First-principles data

With DFT-LDA, we obtain for monoclinic Sn4Ni2Ca3 [No. 12] a calculated bandgap energy of 0.00 eV.

With DFT (PBEsol), we obtain for a neutral Po-on-Cu antisite (PoCu) in cubic CuRa2PoO6 [No. 225] (40-atom cell, from the pure elements) an E_f of -2.58 eV.

With DFT (PBEsol), we obtain for S substituting for O (SO) in tetragonal RuCs4O4 [No. 87] (1 in 16) (remark: not the ground state; doubtful) a calculated maximum bandgap in the neighbourhood of the Fermi energy of 0.330 eV.

With DFT (PBEsol), we obtain for the (101) face of tetragonal Al2Zn4Ca [No. 139] (12.3 Å film) a surface energy per unit area of 0.93 J/m^2.

With DFT (PBEsol), we obtain for Pd2InGa [P63/mmc] an elastic constant C33 of 149.3 GPa, an elastic constant C44 of 61.43 GPa, a Hill-averaged Poisson ratio of 0.344, a polycrystalline longitudinal sound velocity of 4.483 km s⁻¹, a S-wave velocity of the polycrystalline material of 2.184 km s⁻¹ and a Debye characteristic temperature from elastic data of 285.1 K.

With MACE-MPA-0 (machine-learned potential), we obtain for V5RuFe4 [P4/mmm] a cell volume per atom of 12.3 Å^3/atom.

Calculations on a neutral Rh-on-Pt antisite (RhPt) in tetragonal PtRhYSi2 [No. 119] (25-atom cell) with HSE06 hybrid DFT yield an electronic density of states near the Fermi level (within about 0.4 eV) of 0.381 states/eV per atom.

Calculations on monoclinic HgAgRbTe2 [No. 12] with HSE06 hybrid DFT yield a CBM effective mass of 0.16 m₀.

Calculations on Bi substituting for Ta (BiTa) in 3R-tantalum diselenide (11.1% Bi) with DFT-LDA yield an electronic density of states near the Fermi level (within about 0.4 eV) of 0.582 states/eV per atom.

With HSE06 hybrid DFT, we obtain for orthorhombic Sc12Te11BrS12 [No. 44] an electronic density of states near the Fermi level (within about 0.4 eV) of 0.215 states/eV per atom.

With HSE06 hybrid DFT, we obtain for the (100) face of orthorhombic ZnMg2S2Se [No. 36] (11.9 Å film) an EA of 2.79 eV.

With r2SCAN meta-GGA, we obtain for the (010) face of orthorhombic Cu6Pd5Pt [No. 65] (6.3 Å film) an average nearest-neighbour interatomic distance of 2.562 Å, a film thickness (nucleus to nucleus) of 4.196 Å and a shortest nearest-neighbor distance of 2.560 Å.

Calculations on Ca substituting for Ba (CaBa) in cubic Al3MnBa [No. 221] (1 in 8) with r2SCAN meta-GGA yield an electronic density of states near the Fermi level (within about 0.4 eV) of 0.346 states/eV per atom.

With MACE-MPA-0 (machine-learned potential), we obtain for Cd2Zn3Hg3S6Se2 [P1] a G_VRH of 17.96 GPa, a VRH Young's modulus of 48.27 GPa, a frequency of the highest optical mode at Γ in the computed cell of 280.7 1/cm, a formation energy referenced to the Cm phases of CdZn3S3Se and CdHg3S3Se of 4.428 meV atom⁻¹, a Hill-averaged Poisson ratio of 0.344 and a polycrystalline longitudinal sound velocity of 3.639 km s⁻¹.

With mTASK, we obtain for an atomically thin sheet of monoclinic ordered PtS0.5SeTe0.5 [No. 4] (3 layers) (remark: doubtful) an EA of 4.59 eV.

Calculations on the (100) face of orthorhombic Ti5Te [No. 65] (8.1 Å film) with r2SCAN meta-GGA yield an average nearest-neighbour interatomic distance of 2.752 Å, a film thickness (nucleus to nucleus) of 6.378 Å and a shortest nearest-neighbor distance of 2.701 Å.

With GAM, we obtain for a neutral B interstitial defect (B_i) in monoclinic NiCo3Ru2 [No. 6] (36-atom cell) an electronic density of states near the Fermi level (within about 0.4 eV) of 1.142 states/eV per atom, a spin polarisation near the Fermi level of -30.26 %, a total magnetization of the cell of 38.67 μ_B and a largest local magnetic moment (spin contribution) of 1.917 μ_B.

Calculations on MgGa2S2Te2 [P1] with HSE12s yield a calculated bandgap energy of 2.66 eV.

With HSE06 hybrid DFT, we obtain for the (11-20) face of beta-uranium disilicide (4.0 Å film) (remark: doubtful: it includes the strain energy of another functional's geometry) a surface energy per unit area of 1.02 J/m^2.

With PET-OMAD-S (machine-learned potential), we obtain for Sb substituting for Ge (SbGe) in cubic Ti3Ge [No. 223] (1 in 8) a substitution energy E_sub of 0.25 eV.

Calculations on a neutral Zr interstitial in ScHfZr6 [P-6m2] (24-atom cell, from the pure elements) with PET-OMat-S (machine-learned potential) yield an E_f of 2.87 eV.

With HSE06 hybrid DFT, we obtain for hexagonal plutonium trichloride [No. 176] (remark: doubtful) a calculated bandgap energy of 0.00 eV.

With HSE06 hybrid DFT, we obtain for a slab model of the (001) surface of GaZn2Ag8 (about 12 Å thick (on the ordered crystal's own axes), with Li for the outermost Ag) an electronic density of states near the Fermi level (within about 0.2 eV) of 0.302 states/eV per atom.

With PBEsol+DMFT, we obtain for tetragonal Ni4Co3Mo [No. 139] a largest long-lived d-shell local moment in the paramagnetic state of 1.151 μ_B, a largest instantaneous d-shell magnetic moment of 1.778 μ_B and a quasiparticle mass enhancement 1/Z of 2.583.

With r2SCAN meta-GGA, we obtain for a (100) film of BaGaAlTe4 (about 8 Å thick (on the ordered crystal's own axes), with S for the outermost Te) an EA of 3.09 eV.

Calculations on the (110) face of tetragonal Al5Ni2RhRu2 [No. 99] (6.3 Å film) with r2SCAN meta-GGA yield a surface energy per unit area of 2.08 J/m^2.

Calculations on the (010) face of orthorhombic barium vanadium sulfide (17.1 Å film) with PBEsol+DMFT yield a calculated bandgap energy of 0.00 eV.

With r2SCAN meta-GGA, we obtain for the neutral Zn self-interstitial (Zn_i) in rhombohedral Zn5HgSe6 [No. 146] (24-atom cell) a calculated maximum bandgap in the neighbourhood of the Fermi energy of 0.801 eV and a calculated energy gap between occupied and unoccupied states of 0.801 eV.

Calculations on an atomically thin sheet of monoclinic Tl5ScS4 [No. 12] (2 layers) with TASK yield an EA of 2.86 eV.

Calculations on Ag substituting for Cu in Pd3CuGa2 [C2/c] (1 in 4) with r2SCAN meta-GGA yield a lattice parameter a of 7.332 Å, a b-axis lattice constant of 13.26 Å, a lattice constant c of 5.155 Å, an average distance from the dopant site to its 12 nearest neighbors of 2.755 Å and a per-atom volume change ΔV/V_0 of 1.763 %.

With rVV10, we obtain for Zr2TiSe6 [P-31m] a cell volume per atom of 24.9 Å^3/atom.

Calculations on the (010) face of monoclinic Zn2HgSSe2 [No. 8] (8.0 Å film) with DFT (PBEsol) yield an ionization energy of 5.65 eV.